Calculated properties

* beta-Cu2HgI4: DFT-r2SCAN formation enthalpy -0.28 eV/atom
* Cs2NaFeCl6 double perovskite (Fm-3m, no. 225): DFT-PBE formation enthalpy -1.54 eV/atom
* ZrTiTaB6 (P-6m2): DFT-r2SCAN formation enthalpy -0.96 eV/atom
* KNaO2 (I4122): DFT-r2SCAN formation enthalpy -0.93 eV/atom
* Cu5Ti2I13 (P1): r2SCAN+rVV10 formation enthalpy -0.49 eV/atom
* HgSe (P42/m): r2SCAN+rVV10 formation enthalpy -0.20 eV/atom; vs experimental value: HgSe (α, F-43m): formation enthalpy = -60 kJ/mol, or -0.311 eV/atom (298.15 K, third-law evaluation, gas flow vapour pressure)
* Na2AcBiO4 (C2, no. 5): DFT-r2SCAN formation enthalpy -2.14 eV/atom
* Cs3VAs2 (C2/c, no. 15): r2SCAN+rVV10 formation enthalpy -0.52 eV/atom
* AgAlS2 (Pmn21, no. 31): DFT-HSE06 formation enthalpy -0.74 eV/atom
* CsRuTeO6 (Imma, no. 74): r2SCAN+rVV10 formation enthalpy -1.38 eV/atom
* V2NiC2 (I4/mmm, no. 139): DFT-r2SCAN formation enthalpy -0.44 eV/atom
* Na3FeO4 (Pmn21): r2SCAN+U formation enthalpy -1.47 eV/atom